Computed values

hcp-Ru asymmetric 77° (9 $\bar{5}$ $\bar{4}$ $\bar{3}$)/($\bar{3}$ 8 $\bar{5}$ $\bar{7}$) grain boundary with O impurities, lowest arrangement found, 4.35 solute atoms per nm² | LAK + Landauer transport (remark: the same calculation in r2SCAN missed its lab check on pure metals' clean boundaries) | increase in resistance-area product over the clean boundary 0.124 fΩ m² | RA product 0.836 fΩ m² | ⟨R⟩ for electrons impinging from the (9 $\bar{5}$ $\bar{4}$ $\bar{3}$) grain 55.4 % | ⟨R⟩ for electrons impinging from the ($\bar{3}$ 8 $\bar{5}$ $\bar{7}$) grain 58.8 % | Landauer conductance per unit area 0.6833 ×10¹⁵ S/m²
Mg at the Σ5 [001] symmetric tilt grain boundary with (210) boundary plane in fcc Cu, Cu-site substitution, solute areal density 3.5 nm⁻² | r2SCAN + Landauer transport (remark: this method missed its lab check on pure metals' clean boundaries; may not be converged) | increase in resistance-area product over the clean boundary 0.043 fΩ m² | RA product 0.184 fΩ m² | electron reflection coefficient R (mean) 17.5 % | Landauer conductance per unit area 0.9543 ×10¹⁵ S/m²
Cu-decorated Σ3(110) twist GB in bcc-Mo, Mo-site substitution, solute areal density 2.37 nm⁻² | LAK + Landauer transport (remark: the same calculation in r2SCAN missed its lab check on pure metals' clean boundaries; may not be converged) | increase in resistance-area product over the clean boundary 0.127 fΩ m² | RA product 0.918 fΩ m² | electron reflection coefficient R (mean) 50.5 % | Landauer conductance per unit area 0.5501 ×10¹⁵ S/m²
O interstitial at the asymmetric Σ27 (1 $\bar{4}$ 1)/($\bar{1}$1 $\bar{4}$ 5) grain boundary in fcc Rh (35.4° misorientation), site 132 of 146, sorted from most to least stable with an ML potential, 1.09 solute atoms nm⁻² | LAK + Landauer transport (remark: the same calculation in r2SCAN missed its lab check on pure metals' clean boundaries) | increase in resistance-area product over the clean boundary 0.053 fΩ m² | RA product 0.485 fΩ m² | ⟨R⟩ for electrons impinging from the (1 $\bar{4}$ 1) grain 53.8 % | ⟨R⟩ for electrons impinging from the ($\bar{1}$1 $\bar{4}$ 5) grain 53.3 % | Landauer conductance per unit area 1.104 ×10¹⁵ S/m²
O at the Σ5 (310)[001] symmetric tilt grain boundary in fcc Ir, interstitial, 1.07 solute atoms per nm² | LAK + Landauer transport (remark: the same calculation in r2SCAN missed its lab check on pure metals' clean boundaries; may not be converged) | increase in resistance-area product over the clean boundary -0.041 fΩ m² | RA product 0.779 fΩ m² | electron reflection coefficient R (mean) 61.1 % | Landauer conductance per unit area 0.7839 ×10¹⁵ S/m²
interstitial C at the asymmetric 52.2° grain boundary (3 -4 0)/(2 -11 10) (Σ75) in CsCl-type NiAl, site ranked 2 of 108 from the most stable by a learned potential, 0.81 solute atoms per nm² | r2SCAN + Landauer transport (remark: this method missed its lab check on pure metals' clean boundaries; may depend on the cell's size; may not be converged) | increase in resistance-area product over the clean boundary 0.072 fΩ m² | RA product 0.794 fΩ m² | ⟨R⟩ for electrons impinging from the (3 $\bar{4}$ 0) grain 44.8 % | ⟨R⟩ for electrons impinging from the (2 $\bar{1}$1 10) grain 45.3 % | Landauer conductance per unit area 0.5666 ×10¹⁵ S/m²